Compound & Space group & System & Method & Remark & Result \\
\hline
α-cristobalite SiO2(101) at a hydroxyl coverage of 4.9 nm⁻² (one OH per silanol Si) & - & reaction Sn-O-H* + LaCp3 → Sn-O-La(C5H5)2* + CpH (next cycle's ligand exchange; following O-H* + SnCl4 → O-SnCl3* + HCl and then O-SnCl3* + H2O → O-SnCl2(OH)* + HCl and then O-SnCl2(OH)* + H2O → O-SnCl(OH)2* + HCl and then O-SnCl(OH)2* + H2O → O-Sn(OH)3* + HCl; the grafted Sn is bonded to one O and one OH of the surface), simulation box cross-sectional area: 1.63 nm2 & r²SCAN+rVV10 & not checked against measurements; the starting surface has a lower form & adsorption energy E_ads of the reactant (negative = exothermic) -1.61 eV; net energy change from isolated reactants to isolated products -0.15 eV; reaction energy ΔE at the best site sampled, with reactants and products at infinite separation -0.70 eV; ΔE (separated reactants → adsorbed products, before desorption) -1.25 eV; energy cost of releasing the product molecule from the surface into the gas phase 1.10 eV \\
reactant complex of the gas-phase insertion ScCp2Cl + SiH2 → Sc(SiH2Cl)Cp2 & - & singlet state & ωB97X-D3(BJ) & - & length of the Sc–Cl bond that is cleaved in the reaction 2.33 angstrom; Mayer bond order of the Sc–Cl bond broken in the reaction 1.04; r(Sc–Si) for the bond made in the reaction 2.65 angstrom; MBO of the Sc–Si bond that forms in the reaction 0.80; r(Si–Cl) for the bond made in the reaction 4.06 angstrom; MBO of the Si–Cl bond that forms in the reaction 0.00 \\
gas-phase N2H4 activation by Rh(CH2CHCH2)(CO) through oxidative addition to yield Rh(CH2CHCH2)(NH2)2(CO) & - & - & transition-state theory with Eckart tunneling on r²SCAN-D4//ωB97X-D3(BJ) & the same calculation in ωB97M-V missed its lab check on rates; spin-contaminated; may be far slower at low pressure & log10 of the high-pressure-limit rate constant (cm³ molecule⁻¹ s⁻¹) at 100 °C -16.7; log10 of the high-pressure-limit rate constant (cm³ molecule⁻¹ s⁻¹) at 200 °C -16.3; log10 of the high-pressure-limit rate constant (cm³ molecule⁻¹ s⁻¹) at 300 °C -15.9; log10 of the high-pressure-limit rate constant (cm³ molecule⁻¹ s⁻¹) at 400 °C -15.6 \\
NiAl & Pm-3m & Cd migration by the vacancy mechanism, on Al's site, paired with a vacancy of Al & RPBE on r²SCAN geometries & not checked against measurements; an upper bound; activation energies built on it missed their lab check & barrier to long-range 3D migration 1.89 eV; highest transition-state energy among the impurity hops, referenced to the ground-state impurity–vacancy complex 1.50 eV \\
α-GaN & - & iron–silicon defect pair (FeGa–SiGa), lowest-energy configuration for each charge state & DFT (r2SCAN) & not checked against measurements & E(+1/0) - E_VBM 1.93 eV; rate of change with pressure of ET − EV for the (+1/0) level 7 meV/GPa; pressure coefficient of the depth of the (+1/0) charge transition level below the conduction band edge 29 meV/GPa \\
bilayer heterojunction with a PtS2 top layer and a polar CuGaP2Se6 bottom layer & - & √3×√3 PtS2 on the Cu-free side of the 1×1 polar layer, rotated 30°, polar layer strained to match and polarized away from the interface & optB86b-vdW & not checked against measurements; the polarity is only the starting one, as the polar layer doesn't keep both; sensitive to the choice of valence shells & interlayer binding energy 23.89 meV/Å^2; interlayer gap Δz between the interfacial atomic planes 2.960 angstrom \\
a shorted capacitor of wurtzite Ga0.67Sc0.33N (0001) between C-ended TiC(111) electrodes & - & 8 cation planes thick, ordered alloy with zigzag chains of the rarer cation, rock-salt TiC strained to fit the film, single domain, planes counted from the interface that the polarization points away from & r²SCAN+rVV10 & not checked against measurements; the electrode is strained by up to 6.3%; an electrode reconstructed; an interface reacted & out-of-plane polar cation–anion displacement in cation layer 7 0.58 angstrom; out-of-plane polar cation–anion displacement in cation layer 8 0.61 angstrom \\
SiO2/Si(110) & - & O atom (bonded to 1 B at 1.35 Å and 1 Si at 1.60 Å with an angle of 151°; bonded to the added B; 4.2 Å into the amorphous SiO2 from the interface) at a Si dangling bond (backed by three O) with B in place of the Si (charge 0; 4.1 Å into the amorphous SiO2 from the interface) in a stack & PBEsol ΔSCF on HSE06 geometries & atoms' shifts narrowly missed their lab check; one small model of the interface & defect-induced shift in the O 1s binding energy of the same atom 0.24 eV; initial-state contribution to the O 1s core-level shift relative to the same atom without the defect 0.15 eV; final-state (screening) contribution to the O 1s binding energy shift relative to the same atom in the defect-free structure 0.09 eV \\
monoclinic HfO2 & P2_1/c & carbon–scandium defect pair (CO–ScHf), charge +2, spin 1/2, on the O site with 3 Hf at a mean 2.08 Å, about C1 symmetry, nucleus: O with 4 Hf at 2.11 to 2.29 Å, 2.54 Å from the atom with the most spin & r²SCAN on HSE06 geometries & in a test radical the isotropic part was over 25% off the all-electron value & ¹⁷O isotropic hyperfine coupling constant -12.9 MHz; uniaxial hyperfine constant b of the oxygen-17 nucleus (A∥ = a + 2b) -3.07 MHz \\
SiH2I2 on Si-terminated tetragonal WSi2(112) with 12.9 preadsorbed O atoms per nm² & - & slab area 1.24 × 10⁻¹⁴ cm² per cell & r²SCAN+rVV10//rev-vdW-DF2 & the same calculation in rev-vdW-DF2 missed its lab check on clean surfaces; the surface itself rearranges; it may split as it lands; may include a further rebuilding of the surface; it binds differently on the clean surface & adsorption energy penalty vs. the clean surface (positive = weaker binding) -0.20 eV \\
HfZrO4 & Pc & La on Zr's site next to a vacancy of O, polar orthorhombic phase, Hf and Zr in alternate (001) planes, charge 0, spin 1/2, on the O site with 1 Hf and 2 Zr at a mean 2.11 Å, about C1 symmetry, nucleus: O with 2 Zr at 2.05 to 2.28 Å and 2 Hf at 2.13 to 2.25 Å, 5.48 Å from the atom with the most spin & r²SCAN on HSE06 geometries & - & eQV_zz/h at the ¹⁷O nucleus -1.10 MHz; net unpaired spin inside the atomic Voronoi polyhedron 0.011 electrons \\
Ge(111) terminated with one H per outermost Ge atom & - & etch step I2(g) → I (on its neighbour I) + I (on the site's own Ge), with the surface's Ge-I parted (the first reaction of I2 near the Ge-Ge back bond of (*Ge)GeI3; once the site has reacted with 2 HI), periodic surface cell, 1.25 nm² in area & RPBE//r²SCAN+rVV10 & not checked against measurements & E_ads before reaction (negative = bound) 0.01 eV; reaction energy from the separated reactants to the product 0.00 eV \\
gaseous TiCl4(NCMe) & - & name: (acetonitrile)tetrachlorotitanium & CCSD(T)//ωB97X-D3(BJ) & not checked against measurements; a large triples correction & electron affinity at the fixed neutral geometry 1.84 eV; anion VDE (anion is a weakly bound complex of fragments) 3.55 eV \\
transition state of the gas-phase protolysis Rh(MeCp)(chd) + HBr → Rh(chd)Br + MeCpH & - & singlet path; MeCpH: 1-methylcyclopentadiene, chd: 1,3-cyclohexadiene & ωB97X-D3(BJ) & - & bond-forming H···C distance 1.27 angstrom; forming-bond H-C Mayer BO 0.55 \\
cubic BAs & F-43m & Be on B's site next to interstitial H, charge 0, Cs symmetry, local vibrational mode: the 3rd highest of 5 & PBEsol at r²SCAN's lattice & may lie within the host's longitudinal optical band & harmonic mode frequency ω (64-site supercell, Brillouin zone sampled at one point) 738 cm^-1 \\
gas-phase ReCl5 + Si2H6 silylation product complex before separation into Re(SiH3)Cl4 and SiH3Cl & - & triplet state & ωB97X-V & - & additional inter-reactant Re–H bond distance 1.74 angstrom; Mayer bond order of the additional Re–H bond between the two reactants 0.54; additional inter-reactant Cl–Si bond distance 2.47 angstrom; Mayer bond order of the additional Cl–Si bond between the two reactants 0.45; Hirshfeld charge of the first reactant fragment -0.38 e; fragment spin population of reactant 1 2.00 \\